| Crystal | Symmetry | Method | Result |
|---|---|---|---|
| Ca3PbH2 | Cmcm | DFT (PBE) | magnetic moment 0.00 μB per atom |
| CoS | #66 | r2SCAN meta-GGA | magnetic moment 0.00 μB per atom |
| Li2CuPO4 | #31 | DD-r²SCANH with spin-orbit coupling | computed band gap 5.53 eV |
| La3AgCd3Sn2(10-10) slab | #189 | r2SCAN meta-GGA | surface energy 0.95 J/m² |
| Cs2Li2Hg3S5 | Cm | r2SCAN meta-GGA | formation energy -0.86 eV per atom |
| LaCd3Bi3 | #160 | r2SCAN meta-GGA | density 7.75 g/cm³; energy above competing phases 47 meV/atom; cohesive energy 2.34 eV/atom; states at Fermi level 0.03 per eV per atom |
| BaMoO2 | #123 | r²SCAN+U | magnetic moment 0.00 μB per atom |
| GaGe2O5 | #5 | r2SCAN meta-GGA | density 3.62 g/cm³; energy above competing phases 148 meV/atom; cohesive energy 4.80 eV/atom |